First-principles data

Q: What does RPBE//rev-vdW-DF2 give for the reaction CH3C(O)CHC(CH2)O* → CH3CCHC(CH2)O* + O* on Mo(321) (remark: not checked against measurements)?
A: The reaction energy (each species adsorbed separately) is -1.20 eV.

Task: estimate the r²SCAN+rVV10 result for Ge-site Sb in α-germanium telluride (R3m).
Answer: Bader charge of the Sb atom (defect charge +1) 0.53 e